compound  case  theory  remark  core-level Ge 3d5/2 binding-energy shift (relative to Ge bonded to 4 H in gaseous GeH4) [eV]
bare, unpassivated (001) surface of the monoclinic polymorph of HfO2  Ge atom (in GeH3; bonded to 3 H, and to O of the surface) of reacted GeH4 (split into GeH3 (on O) and H (on Hf)), adsorbed at an areal density of 0.95/nm²  PBEsol ΔSCF on r2SCAN+rVV10 geometries  not checked against measurements; the surface is metastable, as it has a lower form; a 3p hole stands in for the 3d one; other products may be lower  -0.28